Computed values

| formula | space group | system | method | remark | lattice strain perpendicular to the (0001) planes [%] |
|---|---|---|---|---|---|
| rhombohedral VN2S6 | R3 | biaxially strained by +0.75% in the (0001) plane | r2SCAN+D3(BJ) | - | -0.171 |
| Cd6Zn2SSe7 | P3m1 | +4.5% biaxial strain in the (0001) plane | HSE | - | -3.443 |
| HfZr2C3 | P3m1 | -0.8% biaxial strain in the (0001) plane | HSE | - | 0.742 |
| Pt2S3Te | P3m1 | +3% biaxial strain in the (0001) plane | r2SCAN+D3(BJ) | - | -6.614 |
| rhombohedral WSTe | R3m | biaxially strained by -1.5% in the (0001) plane | r2SCAN+D3(BJ) | - | 0.876 |
| K2NaBi | P63/mmc | -3% biaxial strain in the (0001) plane | HSE | - | 1.559 |
| rhombohedral cadmium cyanamide | R-3m | biaxially strained by -1% in the (0001) plane | r²SCAN | - | 0.596 |
| trigonal Ga2AlP3 | P3m1 | biaxially strained by +2% in the (0001) plane | r²SCAN | - | -0.852 |
| W3MoSe8 | P-6m2 | +2.4% biaxial strain in the (0001) plane | r2SCAN+rVV10 | - | -1.066 |
| InAl5As3P3 | P3m1 | -1% biaxial strain in the (0001) plane | HSE | - | 0.522 |
| rhombohedral CdAlSbSe | R3m | biaxially strained by -2% in the (0001) plane | HSE | - | 1.267 |
| rhombohedral SnGe2C | R3m | biaxially strained by +2% in the (0001) plane | r²SCAN | - | -0.596 |
| hexagonal copper(II) sulfide | P63mc | biaxially strained by -2.4% in the (0001) plane | r²SCAN | - | 2.635 |
| CaMgVI6 | P312 | +1% biaxial strain in the (0001) plane | HSE06+D3 | - | -0.702 |
| rhombohedral B5P3Sb2 | R3m | biaxially strained by +1% in the (0001) plane | r²SCAN | - | -0.220 |
| trigonal ordered Ga0.5Al0.5Se0.5S0.5 | P3m1 | biaxially strained by -3% in the (0001) plane | r2SCAN+D3(BJ) | - | 1.842 |
| trigonal LaHfNbO6 | P-31c | biaxially strained by +0.5% in the (0001) plane | r²SCAN | - | -0.627 |
| rhombohedral FeRh2In | R-3m | biaxially strained by +2% in the (0001) plane | r²SCAN | not the ground state | -1.493 |
| trigonal MgCd2S3 | P-3m1 | biaxially strained by -0.5% in the (0001) plane | r²SCAN | - | 0.386 |
| rhombohedral ordered In0.25Al0.75P0.5Sb0.5 | R3m | biaxially strained by +0.5% in the (0001) plane | HSE | - | -0.258 |
| alpha-NaFeO2-type SrHfN2 | R-3m | +1% biaxial strain in the (0001) plane | r²SCAN | - | -0.404 |
| Mg2Cd3S3Se2 | R3m | -1.5% biaxial strain in the (0001) plane | HSE | - | 1.208 |
| hexagonal KSrCO3F | P-6m2 | biaxially strained by -1% in the (0001) plane | r²SCAN | - | 0.349 |
| rhombohedral Cd3Zn4Se7 | R3m | biaxially strained by -2% in the (0001) plane | HSE | - | 1.406 |
| rhombohedral Ga2Se2Te | R-3m | biaxially strained by -0.5% in the (0001) plane | r2SCAN+rVV10 | - | 0.379 |
| trigonal ZrHfNbN3 | P3m1 | biaxially strained by -1.5% in the (0001) plane | r²SCAN | - | 1.383 |
| trigonal CaMg5P4 | P-3m1 | biaxially strained by +2.4% in the (0001) plane | r²SCAN | - | -1.325 |
| trigonal ordered PtS0.5Se1.25Te0.25 | P3m1 | biaxially strained by +1% in the (0001) plane | r2SCAN+D3(BJ) | - | -1.974 |
| rhombohedral ordered In0.75Al0.25Sb0.5As0.5 | R3m | biaxially strained by +1.2% in the (0001) plane | r²SCAN | - | -0.662 |
| trigonal MgZn5S4Se2 | P3m1 | biaxially strained by +2% in the (0001) plane | r²SCAN | - | -1.199 |
| Sn3SeS5 | P3m1 | +1.5% biaxial strain in the (0001) plane | r2SCAN+D3(BJ) | - | -1.234 |
| rhombohedral Ba2SrMn2O8 | R-3m | biaxially strained by +1.5% in the (0001) plane | HSE | - | -1.037 |